Computed values

Calculations on TlPuVCl6 [P-31c] with r2SCAN+U yield an average QTAIM charge of Tl of 0.81 e, an average QTAIM charge of Pu of 2.07 e, an average QTAIM charge of V of 1.46 e and an average QTAIM charge of Cl of -0.72 e. Calculations on InRhHf [Cmcm] with r²SCAN yield a Hf 5d PDOS at EF (states/eV/Hf atom) of 0.44, a Rh 4d PDOS at EF (states/eV/Rh atom) of 0.20, an In 5s PDOS at EF (states/eV/In atom) of 0.011 and an In 5p PDOS at EF (states/eV/In atom) of 0.17. Calculations on La3GeC [Pmc2_1] with r²SCAN yield a L* value of 73, a CIE 1976 a* coordinate of 0.00, a CIELAB yellow-blue coordinate b* of -1 and a C* of 1. Calculations on In7Ag5Ca [Imm2] with r²SCAN yield a principal EFG component Vzz at the Ca site of 0.14 ×10²¹ V/m², a η of the EFG at Ca of 0.99, an absolute value of eQV_zz/h at the calcium nucleus of 0.136 MHz and a highest nuclear quadrupole resonance frequency of calcium of 0.026 MHz.